Formula  Space group  Case  Theory  Remark  Result  experiment
monoclinic InSc3Al2N6  Cm  -  PET-OMat-S+D3(BJ) (machine-learned potential)  -  bulk modulus B_0 149 GPa  -
rhombohedral SnSi3 (11-20)  R3m  4.1 Å slab, dangling bonds saturated with H  HSE06@PBE  -  electron affinity 2.77 eV  -
4H-SiC  P63mc  N substituting for C (site 1 of 2), 6.25% N  GFN1-xTB (tight binding)  -  theoretical largest energy gap near the Fermi level 2.259 eV; theoretical E_LUMO − E_HOMO 0.000 eV  SiC (4H, P63mc): band gap = 3.28 eV (p-type)
cubic Mg3NH3  Pm-3m  copper replacing magnesium (CuMg), 1 of 12 replaced  DFT (PBE)  doubtful: it includes the strain energy of another functional's geometry  ΔE_sub 2.70 eV  -